Calculated properties

Si supercell with 1 Si removed and 1 Li and 1 H inserted (q = −2, structure 526931) / PBEsol / energy difference ΔE with respect to the starting configuration -0.33 eV
HfO2: polar orthorhombic HfO2 with 1 N added and 3 O removed, in charge state −1, structure 35018b / PBEsol / energy difference ΔE with respect to the starting configuration -0.28 eV